HSE06-D3(BJ)//r²SCAN+rVV10 with a ωB97M-V cluster correction run on a-SiO2 with 4.1 Si-CH3 groups/nm², etch step (*O)3Si(CH3) + HF(g) + H2O(g) → (*O)2SiF(CH3) + *OH + H2O(g) (HF breaking the Si-O back bond, with H2O as the proton's relay), initial d(Si-O) = 1.61, 1.64, 1.66 Å and d(Si-C) = 1.84 Å at the reacting Si, 1.66 Å bond broken, cell area 1.45 nm² (remark: not checked against measurements; a better way to the gas may need less; may include the release of crowding strain; one patch of a glass that a learned potential made; one site of one small amorphous model) finished: E_des of the gaseous product = 0.62 eV
rev-vdW-DF2//r²SCAN+rVV10 run on clean MgO(100) surface, etch step *OH + *OH → *O + H2O(g) (H2O forming from OH and a neighbouring OH; once the site has reacted with 2 HCl), 1.41 nm² slab model (remark: not checked against measurements; includes a rearrangement after desorption) finished: E_des of the gaseous product = -0.05 eV
r²SCAN+rVV10 run on (110) surface of molybdenum carrying 5.4 Cl per nm² on the terrace, etch step *MoCl2 + *Cl → MoCl3(g) (the Mo is an adatom, and takes Cl from the terrace), A = 1.12 nm² per surface cell (remark: not checked against measurements; a structure isn't fully relaxed; the open-shell product is less sure) finished: E_des(product) = 4.32 eV
r²SCAN+rVV10 run on Si(111), with one H on each top Si atom, etch step (*Si)SiBr3 + Br(g) → *Si• + SiBr4(g) (Br• breaking the last Si-Si back bond), 1.15 nm² cell (remark: not checked against measurements; its electronic state is in doubt) finished: E_des(product) = 0.36 eV
rev-vdW-DF2//r²SCAN+rVV10 run on hydroxylated monoclinic HfO2(-111) with 2.3 terminal and 2.3 bridging OH/nm², reaction O-H* + AlEt3 → O-AlEt2* + C2H6 (first ligand exchange), lateral cell area of 1.31 nm² (remark: not checked against measurements; includes a rearrangement after desorption; other bonds change too) finished: energy required to desorb the gaseous product = -0.49 eV
RPBE//r²SCAN+rVV10 run on otherwise H-covered Si(001)-2×1, reaction BH2* + H* → BH* + H2(g) (elimination from an adsorbed fragment; the group's H leaves with the other site's H) at the two atoms of one dimer (Ge-BH2 and Ge-H), 2.36 nm² cell (remark: not checked against measurements; other bonds change too; the surface rearranged as it relaxed) finished: energy required to desorb the gaseous product = -0.01 eV
RPBE//r²SCAN+rVV10 run on a-Si3N4 surface model with 4.3 NH2 sites and 4.3 NH sites per nm², etch step (*N)2SiF2 + HF(g) + H2O(g) → (*N)SiF3 + *NH + H2O(g) (HF breaking the Si-N back bond, with H2O as the proton's relay; once the site has reacted with 1 HF), Si site, starting coordination 2 F (1.59, 1.61 Å) + 2 N (1.73, 1.75 Å), rupture of the 1.73 Å bond, lateral cell area 1.16 nm² (remark: not checked against measurements; a better way to the gas may need less; its edge-sharing tetrahedra may be unusually reactive; one patch of a glass that a learned potential made; one site of one small amorphous model; the surface is metastable, as it has a lower form) finished: E_des of the gaseous product = 0.20 eV
rev-vdW-DF2//r²SCAN+rVV10 run on (0001) surface of ruthenium carrying 4.0 F per nm² on the terrace, etch step *RuO2 + *F → RuO2F(g) (the Ru is an adatom, and takes F from the terrace), A = 1.01 nm² per surface cell (remark: not checked against measurements; a structure isn't fully relaxed; the open-shell product is less sure) finished: E_des(product) = 3.81 eV